{"formula": "KPt2Se3", "sg": "R-3m", "xc": "DFT-HSE06", "theoretical band gap [eV]": 1.6}
{"formula": "F2H3P", "sg": "P6_3/mmc", "xc": "r²SCAN+D4", "density [g/cm³]": 1.84}
{"formula": "double perovskite Ba2IrO6Y", "xc": "DFT-r2SCAN", "volume [Å³ per atom]": 15}
{"formula": "GeNi4Si3", "sg": "Pm", "xc": "DFT-r2SCAN", "net moment [μB per atom]": 0.0}
{"formula": "Cl5CsLi4", "sg": "P2/m", "xc": "DFT-PBE", "energy of formation [eV per atom]": -1.8}
{"formula": "BiFe2KO5", "sg": "P4/mmm", "xc": "DFT-PBE", "magnetisation μ0M in PBE [T]": 0.00}
{"formula": "BaBeO4Ti", "sg": "P-3", "xc": "DFT-r2SCAN", "volume [Å³ per atom]": 14}
{"formula": "CaCsN3O6", "sg": "R3", "xc": "DFT-HSE06", "theoretical band gap [eV]": 4.8}